Simulation summary

Q: What does transition-state theory on HSE06-D3(BJ)//r2SCAN+rVV10 give for tricarbonyl(trimethylenemethane)ruthenium adsorbed on a full inhibitor layer of trimethoxy(phenyl)silane (bound by SiPh(OMe)3 + H* → SiC8H11O2* + CH4O; 2.1 per nm²) on amorphous SiO₂ with 4.1×10¹⁴ OH/cm² (simulation cell cross-section 1.45 nm²) (remark: not checked against measurements; one patch of a glass that a learned potential made; the slab has a lower form; with estimated vibrations)?
A: The activation energy of non-dissociative desorption at 250 °C (Arrhenius) is 0.58 eV, the log10(k_des/s⁻¹) for molecular desorption at 150 °C is 10.7, the log10(k_des/s⁻¹) for molecular desorption at 250 °C is 12.0 and the log10(k_des/s⁻¹) for molecular desorption at 350 °C is 12.9.